First-principles data

crystal & case & theory & monoclinic angle β [degrees] & unit-cell volume per cation site [Å^3] \\
\hline
ZrO$_{2}$:Ca,W (3.12 and 3.12 cat%, respectively) in the monoclinic P21/c phase & σ = 0, single SQS configuration, Zr$_{30}$CaWO$_{64}$ & r2SCAN+rVV10 & 99.1 & 35.00 \\